Compound	Symmetry	System	Theory	Remark	Result
TiCo3 (0001) surface	P63/mmc	14.4 Å film	DFT-r2SCAN	doubtful	magnetic moment 0.75 μB/atom
MgMoPt6	P4/mmm	neutral vacancy on the Pt sublattice (next to 4 Mo and 8 Pt), 32-atom cell, from the pure elements	DFT (LDA)	-	E_f 1.85 eV
La2NiAl4Ge2	I4/mmm	-	PET-OMat-S (machine-learned potential)	-	volume per atom 20.4 Å^3/atom
Si4C3Ge	Amm2	-	MS2	-	electronic density of states near the Fermi level (within about 0.4 eV) 0.101 states/eV per atom
KB2SbO6	R-3	substitutional Mo impurity at the Sb site, 1 in 4	vdW-DF2	-	net spin magnetisation per cell 1 Bohr magnetons; maximum local spin moment 0.734 Bohr magnetons
Zr3Ni (110) surface	Cmcm	12.3 Å film	DFT-HSE06	-	calculated band gap Eg 0.00 eV
HgZnS2	Pna21	-	Stillinger-Weber (force field)	-	arithmetic mean of the Voigt and Reuss shear moduli 20.48 GPa; E_VRH 55.96 GPa; isotropic Poisson ratio (VRH) 0.366; polycrystalline longitudinal elastic wave velocity vl 3.972 km s⁻¹; transverse elastic wave velocity in the polycrystal 1.826 km s⁻¹; Debye temperature from elastic constants 217.6 K
TiPdSi (10-10) surface	P-62m	9.2 Å film	DFT-r2SCAN	-	electronic density of states near the Fermi level (within about 0.2 eV) 0.805 states/eV per atom
ZrMoO5	C2/c	-	DFT-PBEsol	doubtful: it relaxed to a cell whose proportions differ from the given one's by over 8%	calculated width of the largest electronic gap close to EF 2.021 eV; calculated HOMO-LUMO energy gap ΔEHL 2.021 eV
sodium hexachloropalladate	R-3	free-standing 2D crystal, 2 layers	PBEsol+DMFT	-	calculated band gap Eg 2.36 eV
full-Heusler Co2FeAl	-	substitutional Ag impurity at the Co site, 12.5% Ag	DFT-r2SCAN	doubtful	spin polarisation near the Fermi level 5.64 %
Y3Pd2 (100) surface	P4/mbm	15.4 Å film	MS-PBEl	-	electronic density of states near the Fermi level (within about 0.2 eV) 0.948 states/eV per atom